## (1 0 0)-oriented MgS$_{2}$SeZn$_{2}$ surface [Imm2, orthorhombic], 11.7 Å thin film
LDA results
E$_{vac}$ − E$_{VBM}$: 6.14 eV

## ringwoodite (Mg$_{2}$O$_{4}$Si), tellurium-for-magnesium substitution, substitution level 1/8
r²SCAN+rVV10+SOC results
remark: doubtful: it includes the strain energy of another functional's geometry
ΔE$_{sub}$: 8.84 eV

## (0 0 1)-oriented STeW surface [F$\bar{4}$3m, cubic], 5.1 Å thin film
r2SCAN results
work function: 4.76 eV

## Cd$_{2}$MgSTe$_{2}$ [P3m1, trigonal]
HSE06 results
calculated lowest direct bandgap: 1.326 eV